Calculated properties

DFT-PBEsol run on TiNiAl2 (110) surface (P4/mmm), 4.0 Å slab finished: nearest-neighbor distance averaged over all atoms = 2.486 Å, film thickness (nucleus to nucleus) = 2.023 Å, smallest interatomic separation = 2.428 Å
DFT-HSE06 run on Be2Zn2CdSSe4 (Imm2) finished: excess enthalpy over a mechanical mixture of Imm2 Be2Cd3SSe4 and Imm2 Be2Zn3SSe4 = 6.792 meV per atom